1. Ru (P6₃/mmc), cleavage fracture on a (0001) plane decorated with Te_Ru substitutional defects, Te coverage 3.95 atoms nm⁻² or 1 per 4 primitive 1×1 cells, no net cell charge, cleavage through a 2.13 Å interlayer gap: PBEsol on rescaled r²SCAN geometries (remark: the same calculation in r2SCAN missed its lab check) relaxed ΔW_sep per Te atom (bulk-to-surface E_seg, negative if embrittling) -2.78 eV, change in relaxed work of separation ΔW_sep/W_sep,0 relative to the pure crystal -29.0 %
2. the aqueous oxidation of the Al-N bond of Al(OH)2(H2O)-NH2 (a cluster model of AlN) by H2O2, 3 further explicit waters, etchant at 1 mol/L, multistep oxidation: LC-ωPBE-D3(BJ)/SMD//B3LYP-D4 (remark: this method missed its lab check; the metal has fewer neighbors than in many solids, so may react far more easily than its film; the metal may hold too few waters; ωB97M-V's barriers on metals are below measured ones) Δ‡G at 25 °C (greatest increase from the reactants or any preceding local minimum) 175.5 kJ mol⁻¹, log10(k_Eyring/s⁻¹) per bond at 25 °C with 1 mol/L etchant -18.0
3. HfZrO₄ (Pc), nitrogen incorporated on the oxygen sublattice, 2Hf+1Zr-coordinated O site (mean 2.11 Å), net spin polarization 1 μB in the +2 charge state and 0 μB in the +1 charge state, +2 state taken in its metastable configuration: HSE06 (remark: such energies were too low in their lab check) vertical emission energy for recombination of a conduction band electron with the defect in charge state +2 2.60 eV, vertical electron photoionization energy of the defect in charge state +1 5.35 eV
4. amorphous oxide with a metal composition of In:Ga:Zn = 2:1:2, O atom (bonded to 1 In and 3 Zn; 3.36 Å from the defect) at interstitial H (charge -1; as a hydroxyl; nearest metals Zn at 2.4 Å, Zn at 2.5 Å, In at 2.7 Å, In at 2.9 Å and In at 3.0 Å): LAK on r²SCAN geometries (remark: such values missed their lab check; a learned potential made the glass; it may ionize in a larger cell; metals trap two of the electrons, and in HSE06 such forms are almost never as stable as charge +1; includes a lasting rearrangement of the glass) C_Q(¹⁷O) -2.75 MHz